Simulation summary

When Os_Hf in monoclinic HfO₂ (charge -3, spin 1/2, about C1 symmetry, nucleus: O with 2 Hf at 2.02 to 2.13 Å and 1 Os at 2.09 Å, 2.09 Å from the atom with the most spin) is calculated with r2SCAN on HSE06 geometries (remark: this charge is never the stable one; in a test radical the isotropic part was over 25% off the all-electron value), the isotropic hyperfine interaction with the oxygen-17 nucleus is 0.68 MHz and the anisotropic ¹⁷O hyperfine coupling constant b (A∥ = a + 2b) is -1.15 MHz. When the Ga_Al–Hf_Al center in theta-Al₂O₃ in #12 (charge 0, spin 1/2, on the Al site with 4 O at a mean 1.77 Å and the Al site with 6 O at a mean 1.93 Å, about C1 symmetry, nucleus: O with 2 Al at 1.77 to 1.83 Å and 1 Hf at 2.03 Å, 2.03 Å from the atom with the most spin) is calculated with r2SCAN on HSE06 geometries (remark: this charge is never the stable one; in a test radical the isotropic part was over 25% off the all-electron value), the isotropic hyperfine interaction with the oxygen-17 nucleus is -32.3 MHz and the anisotropic ¹⁷O hyperfine coupling constant b (A∥ = a + 2b) is -7.20 MHz.